Calculated properties

With ωB97X-D3(BJ), we obtain for the exit-channel complex of the protolysis Ir(NH₂)F₅(g) + NH₃(g) → Ir(NH₂)₂F₄(g) + HF(g) (quartet state) an entropy with respect to the infinitely separated reactants (298 K, 1 bar) of -132.5 J/(mol K), an overall charge on the first reactant's atoms by Hirshfeld (stockholder) partitioning of -0.36 e and a total spin population on the atoms of the first reactant of 2.25.